First-principles data

| Formula | Symmetry | Case | observed | Functional | Remark | Result |
|---|---|---|---|---|---|---|
| ordered Mg0.2Zn0.8O | I4/m | - | - | PBEsol | - | lowest Γ-point phonon frequency excluding acoustic modes (imaginary reported as negative) 148.8 cm⁻¹ |
| monoclinic arsenic telluride | - | - | band gap = 1.0 eV (298 K) | DD-r2SCANH | - | computed minimum direct energy gap 0.705 eV |
| Zr2Fe2Al | Immm | +3% uniaxial strain along [100] | - | HSE06 | - | lowest Γ-point phonon frequency excluding acoustic modes (imaginary reported as negative) 149.7 cm⁻¹ |
| TiAu2 | I4/mmm | +1.6% uniaxial strain along [100] | - | r2SCAN | - | DOS within ~0.2 eV of E_F 0.453 states/eV per atom; average Fermi velocity 3.291 10⁵ m/s; spin polarization near E_F 42.17 %; highest spin moment of any atom 0.477 Bohr magnetons; strain energy per atom 0.055 meV per atom; uniaxial stress (+ tensile, − compressive) -0.099 GPa |
| CsIrO2 | P-3m1 | - | - | r2SCAN | - | cell volume per atom 15.6 Å3/atom |
| Cs2AuBi | Cmcm | - | - | LDA | - | cell volume per atom 38.9 Å3/atom |
| ZrPtS2Se2 | C2/m | - | - | r2SCAN | - | computed band gap 0.31 eV |
| ordered K2Se0.5Te0.5 | P4/mmm | - | - | PBEsol | - | bulk modulus B 16 GPa |
| BaAu5Zn | I-4m2 | - | - | PBEsol | doubtful | DOS within ~0.2 eV of E_F 0.413 states/eV per atom |
| GeC | R3m | - | - | PET-MAD-S 1.6 (machine-learned potential) | - | cell volume per atom 11.9 Å3/atom |
| SrLuCuS3 | Cmcm | - | - | PBEsol | without LO-TO splitting | highest phonon wavenumber at q = 0 (without LO–TO splitting) 307 cm⁻¹ |
| La2AgCd3 | P-6m2 | at 1.5 GPa | - | r2SCAN | - | cell volume per atom 25.2 Å3/atom |
| TiNb2WN4 | Pmm2 | - | - | rev-vdW-DF2 | - | formation energy from the elements -1.27 eV/atom |
| ordered Sn0.5Ge0.5N | P6_3/mmc | - | - | r2SCAN | - | DOS within ~0.2 eV of E_F 0.062 states/eV per atom |
| Y2ZrScP2 | Immm | +0.8% biaxial strain in the (001) plane | - | r2SCAN | - | lattice parameter a 4.052 Å; cell parameter along the b axis 4.076 Å; c 15.32 Å; calculated density 4.935 g/cm3; average nearest-neighbor distance 2.876 Å; shortest Sc–neighbor distance in the first coordination shell 2.840 Å |
| CuPdNi2Ge2 | P4mm | - | - | MS1 | - | DOS within ~0.2 eV of E_F 0.510 states/eV per atom |
| NbAg4 | I4/m | - | - | PET-OMat-S (machine-learned potential) | - | elastic stiffness constant C44 44.15 GPa; highest Γ-point phonon frequency of the simulation cell 172.0 cm⁻¹; polycrystalline Poisson's ratio ν (Hill average) 0.386; aggregate compressional wave velocity V_P 3.889 km s⁻¹; transverse sound velocity v_t of the polycrystalline aggregate 1.675 km s⁻¹; elastic-constant Debye temperature T_D 215.8 K |
| Hg3SSe2 | P3m1 | on the lattice of Cd3SSe2 | - | revM11 | - | computed minimum direct energy gap 4.057 eV |
| ReSeTe | P3m1 | - | - | rVV10 | - | DOS within ~0.2 eV of E_F 0.769 states/eV per atom; average Fermi velocity 3.545 10⁵ m/s |
| TiIrPtNi | Pmmm | - | - | HSE06 | - | formation energy from the elements -0.77 eV/atom |
| RhPdAs | F-43m | - | - | PBEsol | - | elastic stiffness constant C44 52.48 GPa; polarization-averaged intraband plasma energy 4.988 eV; orientation-averaged ρλ product 12.13 10⁻¹⁶ Ω m²; polycrystalline Poisson's ratio ν (Hill average) 0.434 |
| LaZnAl | P4/nmm | - | - | HISS | - | cell volume per atom 24.0 Å3/atom |
| α-magnesium chloride | R-3m | +5.4% shear strain between [1-100] and [11-20] | unstrained MgCl2 (R-3m): band gap = 9.2 eV | SOGGA11-X | - | computed band gap 8.85 eV |
| BaHgO2 | P6_3/mmc | - | - | PBEsol | - | formation energy from the elements -1.68 eV/atom |